monoclinic BeSb2 [P2_1/c, No. 14], pressure: 5 GPa by MS2 -> theoretical smallest direct gap 0.749 eV
In2Te [Fmm2], +1.8% shear strain between [100] and [010] by PBEsol+D3(BJ) -> density of states within about 0.2 eV of the Fermi level 0.321 states/eV per atom, mean Fermi velocity 6.814 10⁵ m/s